{"compound": "Ba4LaTa3O12", "space_group": "Im-3m", "method": "r²SCAN", "Ba 5p electron count per atom (filled states)": 5.9, "barycentre of the filled part of the Ba 5p band referenced to the Fermi energy [eV]": -14.84, "La 5d electron count per atom (filled states)": 1.4, "barycentre of the filled part of the La 5d band referenced to the Fermi energy [eV]": -5.93, "La 4f electron count per atom (filled states)": 0.3, "barycentre of the filled part of the La 4f band referenced to the Fermi energy [eV]": -5.36}